When SiF2CH3 adsorbed on Ir(111) is calculated with optB88-vdW//rev-vdW-DF2 (remark: the same calculation in rev-vdW-DF2 missed its lab check), the ΔE_form (ref. CH4(g), SiH4(g), HF(g), H2(g)) is -3.88 eV.